Calculations on Fm-3m TbTe(100) on Fm-3m Co(111) with r²SCAN+rVV10 yield a work of interfacial separation of 2.04 J/m2, a d_min (film–substrate) of 2.58 Å and a work function of the film minus that of the substrate of -1.76 eV.
With r²SCAN+rVV10 with HSE06 band edges, we obtain for SrF2 (111) covered by LaH2 (111) (remark: this method failed a lab check: a barrier's change between two metals on one substrate) a barrier height ΦBn of 1.42 eV and a barrier height ΦBp of 7.65 eV.